First-principles data

cubic silver metaniobate
functional: r²SCAN
length of lattice vector a: 3.961 Å
density ρ: 6.647 g/cm^3
mean distance to the closest neighbouring atom: 2.145 Å
shortest Ag nearest-neighbor distance: 2.801 Å
experimental value: a = 3.96 Å (cubic Pm-3m, 903 K); AgNbO3 (perovskite type): density = 6.782 g/cm³ (X-ray cell volume)

gallium(III) antimonide [F-43m], with the lattice vectors of InSb
functional: PBE
bulk modulus: 14 GPa
experimental value: unstrained GaSb (zincblende, F-43m): bulk modulus = 57 GPa

Ge3Si5 [Amm2]
functional: LDA
remark: without LO-TO splitting
highest phonon wavenumber at q = 0 (without LO–TO splitting): 483 cm⁻¹

rock-salt lutetium monobismuthide
functional: WC
average volume per atom: 28.9 Å3/atom